DFT results

According to HISS, Zr2RuOsFe2Sn2 (P-42m) has a mixing enthalpy with respect to P-43m ZrRuFeSn and P-43m ZrOsFeSn of -4.810 meV/atom.

At the OFR2 level, Zr4RuOs3Fe4Sn4 (P-43m) (remark: doubtful: it includes the strain energy of another functional's geometry) shows a mixing enthalpy with respect to P-43m ZrRuFeSn and P-43m ZrOsFeSn of -2.159 meV/atom.